First-principles data

Pd_4 cluster on TiN(111) with O at 100% of the next-layer N sites, energetically preferred flat adsorption geometry by r²SCAN+rVV10 (remark: an idealized termination) → d_min(Pd-Pd) in the cluster 2.56 Å, shortest distance to a surface O atom 2.08 Å, Bader net charge on the supported cluster (positive = electron-deficient) 0.84 e, net spin magnetisation of the cluster by Hirshfeld partitioning 2.3 Bohr magnetons, cluster–substrate binding energy excluding the relaxation of the detached cluster (positive = bound) 2.71 eV